DFT results

Task: estimate the hybrid DFT (HSE06) result for Chevrel phase CaMo6S8.
Answer: DOS within ~0.4 eV of EF 0.385 states/eV per atom

Task: estimate the BEEF-vdW result for intermetallic PtAu15 in P-6m2.
Answer: DOS within ~0.4 eV of EF 0.319 states/eV per atom

Task: estimate the OFR2 result for scandium zinc silicide (Sc3Zn4Si2) in P31m.
Answer: DOS within ~0.4 eV of EF 0.368 states/eV per atom

Q: What does MS1 give for Pt6AuSn in P4/mmm?
A: The DOS within ~0.4 eV of EF is 0.874 states/eV per atom.

Task: estimate the DFT-PBEsol result for a Sb-on-Au substitution (Sb_Au) in L12 AuCu3 in Pm-3m (1 out of 8).
Answer: DOS within ~0.4 eV of EF 0.293 states/eV per atom

Task: estimate the DFT-PBEsol result for Rh substituting for Ti in TiAu2 in I4/mmm (1 in 9).
Answer: DOS within ~0.4 eV of EF 0.750 states/eV per atom, spin polarization near the Fermi level 8.89 % and largest atomic spin magnetic moment 0.292 Bohr magnetons

Task: estimate the HSE12s result for a Ru-on-Cu substitution (Ru_Cu) in intermetallic Cu3Sn in P6_3/mmc (1 out of 18).
Answer: DOS within ~0.4 eV of EF 0.256 states/eV per atom

Q: What does DFT (r2SCAN) give for Mn2IrCo3Ga2 in P-4m2?
A: The DOS within ~0.4 eV of EF is 0.737 states/eV per atom, the spin polarization near the Fermi level is 7.19 % and the largest atomic spin magnetic moment is 3.180 Bohr magnetons.

Task: estimate the DFT (LDA) result for a Nb-on-Zr substitution (Nb_Zr) in intermetallic Zr2IrCo in P4/mmm (1 out of 16) (remark: not the ground state).
Answer: DOS within ~0.4 eV of EF 1.053 states/eV per atom, spin polarization near the Fermi level -5.50 %, net magnetic moment of the simulation cell (spin only) 6.298 Bohr magnetons and largest atomic spin magnetic moment 0.790 Bohr magnetons

Q: What does DFT-PBEsol give for intermetallic HfRh2Ga in P4/mmm?
A: The DOS within ~0.4 eV of EF is 0.478 states/eV per atom.

Q: What does hybrid DFT (HSE06) give for Ta3Ag2 in Fmmm?
A: The DOS within ~0.4 eV of EF is 0.482 states/eV per atom.

Q: What does DFT-PBEsol give for neutral antisite La on the Sn sublattice (La_Sn) in lanthanum tin germanide (La2SnGe2) in P4/mbm (supercell size: 30 atoms)?
A: The DOS within ~0.4 eV of EF is 0.531 states/eV per atom.

Task: estimate the DFT (r2SCAN) result for a Nb-on-Si substitution (Nb_Si) in Ti3C2Si in P6_3/mmc (1 out of 8).
Answer: DOS within ~0.4 eV of EF 0.346 states/eV per atom

Q: What does DFT (LDA) give for Ta4SiSe8 in F-43m?
A: The DOS within ~0.4 eV of EF is 0.562 states/eV per atom.

Q: What does DFT-PBEsol give for neutral antisite Mg on the In sublattice (Mg_In) (site 4 of 5) in intermetallic MgIn12Sn3 in P4/mmm (supercell size: 32 atoms)?
A: The DOS within ~0.4 eV of EF is 0.432 states/eV per atom.

Task: estimate the DFT-PBEsol result for a Ca-on-La substitution (Ca_La) in lanthanum copper oxide (LaCuO3) in R-3c (1 out of 8).
Answer: DOS within ~0.4 eV of EF 0.250 states/eV per atom